an optimally tuned hybrid (PBE-based, with a spin-orbit correction) gives Mg2AuInTe4 [I-42m] a calculated excess of the least direct gap over the band gap, by the optimally tuned hybrid of 0.00 eV.
an optimally tuned hybrid (PBE-based, with a spin-orbit correction) predicts that Li4WO5 [I4] has a calculated excess of the least direct gap over the band gap, by the optimally tuned hybrid of 0.05 eV.
an optimally tuned hybrid (PBE-based, with a spin-orbit correction) gives CsBiF6 [R-3] a calculated excess of the least direct gap over the band gap, by the optimally tuned hybrid of 0.28 eV.
an optimally tuned hybrid (PBE-based, with a spin-orbit correction) gives Na3ReN3 [P21/c] a calculated excess of the least direct gap over the band gap, by the optimally tuned hybrid of 0.22 eV.
an optimally tuned hybrid (PBE-based, with a spin-orbit correction) gives MgHgCd2S4 [I-42m] a calculated excess of the least direct gap over the band gap, by the optimally tuned hybrid of 0.00 eV.
an optimally tuned hybrid (PBE-based, with a spin-orbit correction) predicts that CdIn2Br4 [Pbam] has a calculated excess of the least direct gap over the band gap, by the optimally tuned hybrid of 0.01 eV.
an optimally tuned hybrid (PBE-based, with a spin-orbit correction) predicts that Sc2Ge2O7 [Fd-3m] has a calculated excess of the least direct gap over the band gap, by the optimally tuned hybrid of 0.10 eV.
an optimally tuned hybrid (PBE-based) gives beta-Mg2SiO4 a calculated excess of the least direct gap over the band gap, by the optimally tuned hybrid of 0.00 eV, a tuned share of exact exchange at short range of 36.1 % and a spread of the Wannier function that it's tuned on of 0.86 Å².